reaction Zr(N(CH3)2)3* → Zr(N(CH3)2)2* + N(CH3)2* on Si-terminated ZrSi2(021) (axes c < a < b) | rev-vdW-DF2 | Zr-N distance in the transition state (breaking bond): 3.08 Å | magnitude of the transition state's imaginary frequency (rigid slab): 60 cm-1 | net Bader charge on the adsorbate in the transition state: -0.30 e | zero-point correction to the forward barrier: -0.02 eV